Q: What does Boltzmann equation in PET-MAD, on a structure that the potential relaxed and DFT didn't give for rhombohedral SnMgScLi2Sb (R3m) (temperature: 300, grain: 50)?
A: The κC/(κP + κC) at 300 K (phonon BTE, ML potential) is 0.68 %, the τ_4ph⁻¹/τ_tot⁻¹ for heat-carrying phonons at T = 300 K (machine-learned potential, Boltzmann equation) is 16.2 %, the phonon mean free path at which the normalized cumulative κL reaches 0.5 (BTE with an MLFF, T = 300 K) is 173.6 nm, the lattice thermal conductivity along the a axis at 300 K from the Boltzmann transport equation with a machine learning interatomic potential is 11.48 W/mK, the b-axis lattice thermal conductivity at 300 K (machine-learned interatomic potential, phonon BTE) is 11.48 W/mK and the c-axis lattice thermal conductivity at 300 K from the Boltzmann transport equation with a machine-learned potential is 10.50 W/mK.

Q: What does hybrid DFT (HSE06) give for AgMg2ScS4 (Cmmm)?
A: The theoretical E_gap is 2.67 eV.

Q: What does DFT (r2SCAN) give for tetragonal Au3Sc (I4/mmm)?
A: The magnetic moment is 0.00 μ_B/atom.

Q: What does G0W0 from r2SCAN give for cubic ZnCd2Au (Fm-3m)?
A: The inelastic lifetime τ of 2 eV electrons in the G0W0 approximation is 14.2 fs, the G₀W₀ IMFP for 2 eV electrons is 19.9 nm, the G₀W₀ IMFP for 5 eV electrons is 4.5 nm, the τh at 2 eV (G₀W₀) is 14.3 fs and the inelastic mean free path (IMFP) of 2 eV holes from G₀W₀ is 18.7 nm.

Task: estimate the Boltzmann equation in r2SCAN result for cubic Al2BeO4 (Fd-3m) (temperature: 300).
Answer: average lattice thermal conductivity at 300 K from the Boltzmann transport equation with r2SCAN 35.00 W/mK, minimum over directions of the lattice thermal conductivity κl at 300 K from r2SCAN Boltzmann transport 35.00 W/mK, κL,max/κL,min at 300 K (r2SCAN, BTE) 1.00, mean phonon Γ/ω at 300 K (r2SCAN BTE) 0.54 % and proportion of κL due to wave-like phonon tunnelling at 300 K (Boltzmann equation, r2SCAN) 2.59 %
As measured, Al2BeO4 (olivine, Pnma) has a thermal conductivity of 23 W/(m K) (single crystal).

Task: estimate the DFT (r2SCAN) result for tetragonal GaAgSi2P4 (121) (I-4).
Answer: surface energy γ 0.92 J/m2

Q: What does Boltzmann equation in PET-MAD, on a structure that the potential relaxed and DFT didn't give for monoclinic NiBiAg3O6 (C2) (temperature: 300)?
A: The mean lattice thermal conductivity κL at 300 K (BTE, machine learning potential) is 4.55 W/mK, the lattice thermal conductivity along the most conductive direction at 300 K from the Boltzmann transport equation with a machine-learned potential is 7.86 W/mK, the smallest eigenvalue of κ_lat (ML potential, phonon BTE, T = 300 K) is 2.85 W/mK, the ratio of κL along the most conductive direction to that along the least conductive at 300 K (Boltzmann transport, ML interatomic potential) is 2.76, the isotopically pure mean κL at 300 K (MLIP, BTE) is 4.58 W/mK and the average phonon linewidth-to-frequency ratio at 300 K from the Boltzmann transport equation with a machine-learned interatomic potential is 1.68 %.

Q: What does DFT (r2SCAN) give for Li3Ag2F4 (P3m1)?
A: The percentage of the positive CTE contribution offset by negative-Grüneisen modes at 300 K (r2SCAN) is 2 % and the mean linear thermal expansion coefficient at 300 K within the full quasi-harmonic approximation (r2SCAN) is 25.4 ppm/K.

Task: estimate the hybrid DFT (HSE06) result for monoclinic AlCsTe2 (C2/c).
Answer: theoretical minimum direct energy gap 2.87 eV

Q: What does r2SCAN+rVV10 give for rhombohedral GaAuO2 (R-3m)?
A: The shear modulus is 60 GPa and the Young's modulus is 162 GPa.

Q: What does DFT (r2SCAN) give for hexagonal VO (P63/mmc) (temperature: 300, grain: 20) (remark: without scattering by spins)?
A: The lattice thermal conductivity along the most conductive direction at 300 K (BTE, r2SCAN) is 62.89 W/mK, the lattice contribution to the thermal conductivity at 300 K (directional average, single isotope per element, r2SCAN + BTE) is 61.84 W/mK, the aa component of the lattice thermal conductivity tensor at 300 K (BTE with r2SCAN force constants) is 61.26 W/mK, the component of the lattice thermal conductivity tensor along b at 300 K (DFT-r2SCAN, BTE) is 61.26 W/mK and the lattice thermal conductivity along the c axis at 300 K (BTE, r2SCAN) is 62.89 W/mK.

Task: estimate the DFT (r2SCAN) result for tetragonal YOBr (P4/nmm).
Answer: shear modulus 23 GPa and Young's modulus 56 GPa